Computed values

Mg14CdZnO16 (P4/mmm); phonons at Γ and the response to a field (r2SCAN); AMSET input static dielectric constant ε0 11.7; effective POP energy 81 meV
Pd13Te2 (C2/m); r²SCAN; width of the spectral range with hyperbolic behavior 0.00 eV; CIELAB chroma 5.9; lightness index L* 84; redness (a*) 0.00; color coordinate b* 6; smallest principal value of ħω_p 2.95 eV